Calculations on a (100) surface slab of Pt2Al (about 11 Å thick, with Au for the outermost Pt) with HSE06 yield an E_vac − EF of 4.6 eV. Calculations on trigonal ordered Hf0.8Zr0.2S0.2Se1.8 [P3m1] with r²SCAN+D3(BJ) yield a computed largest energy gap near the Fermi level of 0.720 eV and a computed energy gap between occupied and unoccupied states of 0.720 eV. Calculations on a (111) film of La6CSb2 (about 12 Å thick (on the ordered crystal's own axes)) with PBEsol+SOC yield an E_vac − EF of 2.9 eV. Calculations on tetragonal LaPt2SnP (110) [P4/nmm] (8.9 Å film) with r2SCAN yield a DOS within ~0.2 eV of EF of 0.591 states/eV per atom. With rev-vdW-DF2, we obtain for Pb substituting for Ag in Pd5AgSi [P4/mmm] (1 in 4) a DOS within ~0.4 eV of EF of 0.499 states/eV per atom. Calculations on the neutral point defect Sc_i in orthorhombic ScIn2S4 [Imma] (28-atom cell) with HSE06 yield a DOS within ~0.4 eV of EF of 0.153 states/eV per atom. With HISS, we obtain for trigonal ordered Mg0.25Cd0.25Zn0.5Te (11-20) [P3m1] (11.0 Å film) a computed energy gap of 3.0 eV. Calculations on a neutral Sb-on-Sc antisite (site 2 of 2) in Sc4C2SbTe [P-6m2] (32-atom cell) with MS-PBEl yield a DOS within ~0.4 eV of EF of 0.338 states/eV per atom. With r2SCAN, we obtain for monoclinic LuYO4 (010) [Cm] (7.3 Å film) a conduction band minimum below the vacuum level of 1.2 eV. With PBEsol, we obtain for the neutral point defect H_i in orthorhombic KGa [Pnma] (32-atom cell) a DOS within ~0.4 eV of EF of 0.348 states/eV per atom. With r2SCAN, we obtain for the neutral point defect Au_i in trigonal Ni3Au2CuSn6 [P-31m] (36-atom cell) a DOS within ~0.4 eV of EF of 0.394 states/eV per atom. With BEEF-vdW, we obtain for tetragonal MgPd5Zn2 (100) [I4/mmm] (8.2 Å film) a DOS within ~0.2 eV of EF of 0.253 states/eV per atom. With r2SCAN, we obtain for the (010) surface of SrAuIn [Pnma] (4.7 Å film) an average distance from each atom to its closest neighbor of 2.884 Å, a film thickness (nucleus to nucleus) of 2.898 Å and a smallest interatomic separation of 2.759 Å. With PBEsol, we obtain for the neutral point defect O_i in rhombohedral Sc2Ru3Ni [R-3m] (24-atom cell) a DOS within ~0.4 eV of EF of 0.858 states/eV per atom. With HSE06, we obtain for CaMg2Cu2 [I4/mmm] a DOS within ~0.2 eV of EF of 0.392 states/eV per atom. Calculations on the point defect Sb_Cr in tetragonal CrMnPd6 [P4/mmm] (1 in 4) with AM05 (remark: doubtful: it includes the strain energy of another functional's geometry) yield a substitutional energy of -1.8 eV. Calculations on the neutral point defect Va_Pt in hexagonal YPt2Ge [P6_3/mmc] (32-atom cell) with MGGAC yield a DOS within ~0.4 eV of EF of 0.397 states/eV per atom. Calculations on a neutral Ag-on-Al antisite (site 1 of 2) in LiAgAl2Se4 [I-4] (32-atom cell, from the pure elements) with r²SCAN+D4 yield a defect formation energy of 4.1 eV. With PBEsol, we obtain for the neutral point defect Va_Ge (site 5 of 10) in triclinic SnGe5 [P1] (36-atom cell, Ge-rich) a defect formation energy of 1.8 eV. Calculations on monoclinic ordered Sc0.75In0.125Al0.125N [Cm] with r2SCAN yield an a-axis length of 13.79 Å, a lattice parameter b of 3.165 Å and a unit-cell edge length c of 10.44 Å. Calculations on tetragonal CrPd8 (100) [I4/mmm] (8.2 Å film) with HSE06 (remark: not the ground state) yield a DOS within ~0.2 eV of EF of 0.513 states/eV per atom, a spin polarization around the Fermi energy of 46.92 % and a maximum site-projected spin moment of 3.621 μB. Calculations on orthorhombic YTiVIr2 [F222] with r2SCAN yield a bulk elastic modulus of 169 GPa. With r2SCAN, we obtain for Ta2AsP [Cm] an average distance from Ta to its 6 nearest neighbors of 2.576 Å. Calculations on CsCl-type LuCd [Pm-3m] with HSE06 (remark: doubtful: it includes the strain energy of another functional's geometry) yield an E_form of -0.3 eV per atom.